Calculated properties

Calculations on a top Cr atom (originally bonded to 5 O) carrying 2 CH3COO (the surface has 2 H on its O atoms) on pristine Cr₂O₃(01-12) surface (surface area of 1.32 nm² per cell) with r2SCAN+rVV10 (remark: a state may be metastable) yield an atoms-in-molecules (AIM) Bader charge of Cr of 1.85 e, a sum of the Bader charges of the ligands of -1.34 e, a displacement of the Cr atom toward the vacuum of 0.09 Å, a shortest chromium–surface bond length of 1.89 Å and a residual coordination number of the Cr atom to the surface of 4.